r2SCAN with HSE06's shift run on amorphous 49.7SnO2-18.3In2O3-32SiO2 (mol%) (remark: a learned potential made the glass) finished: index of refraction (n) for 633 nm light = 1.918